Computed values

[LAK] Mg5Hg3 (P63/mcm), neutral Hg vacancy, Hg-rich environment, 32 atoms per supercell (remark: doubtful: it includes the strain energy of another functional's geometry): formation energy E_f = 0.37 eV
[DFT-PBE] half-Heusler YNiBi, neutral interstitial B, 24-atom supercell (remark: doubtful): net spin magnetisation per cell = 0.430 μ_B, maximum atom-resolved spin moment = 0.128 μ_B
[DFT-r2SCAN] Al5P2As3 (R3m), Si substitutional on Al (site 3 of 5), 1/15 substitution: theoretical width of the largest electronic gap close to EF = 1.609 eV, theoretical HOMO-LUMO gap = 0.000 eV
[rev-vdW-DF2] titanium orthosilicate (C2), N substitutional on O (site 5 of 5), x_N = 12.5%: net spin magnetisation per cell = 1 μ_B, maximum atom-resolved spin moment = 0.518 μ_B
[DFT (LDA)] cesium hexaiodostannate (Fm-3m) (remark: doubtful): shear modulus (VRH average) = 7.74 GPa, aggregate Young's modulus Y (VRH) = 20.98 GPa, C11 = 28.06 GPa, C12 = 22.25 GPa, C44 = 14.55 GPa, νH = 0.355
[WC] m-hafnia, neutral native O interstitial, Hf-rich environment, 24 atoms per supercell (remark: doubtful: it includes the strain energy of another functional's geometry): formation energy E_f = 6.96 eV
[DFT-PBE] TaNbCN (Pmm2), Pb substitutional on Nb, 1/8 substitution: energy of substitution = 5.36 eV
[DFT-r2SCAN] cubic double perovskite Ba2NaOsO6 (remark: doubtful): electronic density of states near the Fermi level (within about 0.4 eV) = 0.336 states/eV per atom, spin polarization near the Fermi level = 81.90 %, maximum atom-resolved spin moment = 0.450 μ_B